We ran transition-state theory on rev-vdW-DF2//r²SCAN+rVV10 on the reaction Co(C5H5)* + H2 → CoH(C5H5)* + H* (with that H on an atom that held the fragment) on amorphous HfO2 with adsorbed O-Co(C5H5)* (OH density 6.7 per nm²) from the reaction of cobaltocene (CoCp2) with O-H* that releases cyclopentadiene (1.19 nm² slab cell, gas phase at 10 Pa) (remark: not checked against measurements; one patch of a glass that a learned potential made; the precursor's own reaction is doubtful; the product can fall back, so it assumes a further step that takes 1 s; the reference surface relaxed to a lower form; with estimated vibrations) and found that its log10 of the net rate per site in s⁻¹, ignoring competing reactions (150 °C) is -16.3, its log10 of the net rate per site in s⁻¹, ignoring competing reactions (250 °C) is -15.4, its log10 of the net rate per site in s⁻¹, ignoring competing reactions (350 °C) is -14.8 and its log10 of the net rate per site in s⁻¹, ignoring competing reactions (450 °C) is -14.4.
When the reaction C2H5S* → C2H4 + SH* at a full inhibitor layer of diethyl disulfide (bound by Et2S2 → 2 C2H5S*; 2.5 per nm²) on clean Ru(0001) surface (lateral cell area: 1.57 nm²) is calculated with RPBE//r²SCAN+rVV10 (remark: r2SCAN+rVV10 missed its lab check on layers' densities and losses; a higher saddle may lie on the way; the saddle may be that of another motion), the activation barrier is 1.44 eV.
We ran transition-state theory on optB88-vdW//r²SCAN+rVV10 on the reaction AlHMe2 → C2H6Al* + H* (by C-H scission, on the surface's metal atoms; AlHMe2 = hydridodimethylaluminium) at a full inhibitor layer of butanethiol (bound by BuSH → C4H9S* + ½ H2; 5.6 per nm²) on TiN(100) (clean surface) (1.78 nm² slab cell, gas phase at 10 Pa) (remark: not checked against measurements; an unconfirmed saddle; its electronic state is in doubt; other bonds change too; the inhibitors move aside, over an unknown barrier; the reference layer relaxed to a lower form; with estimated vibrations) and found that its log10 of the rate constant of the reaction from the adsorbed state in s⁻¹ (250 °C) is -10.6.
We ran transition-state theory on rev-vdW-DF2//r²SCAN+rVV10 on triethylaluminium adsorbed on a full inhibitor layer of butanethiol (bound by BuSH → C4H9S* + ½ H2; 6.1 per nm²) on clean Cu(111) surface (1.48 nm² slab cell, gas phase at 10 Pa) (remark: not checked against measurements; with estimated vibrations) and found that its log10 of the equilibrium fractional coverage by the intact molecule, ignoring reactions (250 °C) is -9.8.
When H2 adsorbed on methylated amorphous SiO2 (a model of SiOCH), with 2.8 Si-CH3 and 1.4 OH per nm², carrying the product of O-H* + Ru(dmpd)2 → O-Ru(dmpd)* + Hdmpd (lateral cell area: 1.45 nm²) is calculated with r²SCAN+rVV10 (remark: one patch of a glass that a learned potential made; the precursor's own reaction is doubtful; the slab may have a lower form), the change in the cell's dipole moment on adsorption (positive if its positive end points outward) is -0.23 e Å, the zero-point correction to the adsorption energy is 0.16 eV and the harmonic entropy of adsorption (250 °C, 1 bar) is -122 J/(mol K).
When the reaction MoCl5 → MoCl4* + Cl* at a full inhibitor layer of aniline (bound by aniline → C6H6N* + ½ H2; 3.5 per nm²), less one molecule per cell, on W(110), with half a layer of O in threefold hollows (2×1) (1.70 nm² cell, gas at 10 Pa) is calculated with transition-state theory on r²SCAN+rVV10 (remark: not checked against measurements; an unconfirmed saddle; with estimated vibrations), the log10 of the prefactor of the reaction from the adsorbed state in s⁻¹ (400 °C) is 13.2 and the log10 of the rate constant of the reaction from the adsorbed state in s⁻¹ (400 °C) is 10.8.
When the reaction C4H10O3P* + H2 → BuPO3H2 + H* at a full inhibitor layer of butylphosphonic acid (bound by BuPO3H2 + H* → PC4H10O3* + H2; 5.1 per nm²) on H/Si(100)-(2×1) at one H per dimer atom (1.18 nm² slab cell, gas phase at 10 Pa) is calculated with transition-state theory on HSE06-D3(BJ)//r²SCAN+rVV10 (remark: r2SCAN+rVV10 missed its lab check on layers' densities and losses; an upper limit; from a constrained structure, not a true saddle; with estimated vibrations), the Arrhenius activation energy of the reaction from the adsorbed state (250 °C) is 2.75 eV, the log10 of the rate constant of the reaction from the adsorbed state in s⁻¹ (250 °C) is -15.5 and the log10 of the reaction probability per collision (250 °C) is -27.8.